Simulation summary

HSE06 predicts that a two-dimensional structure of zirconium tin sulfide (ZrSnS₄) has an electron affinity (EA) of 6.08 eV.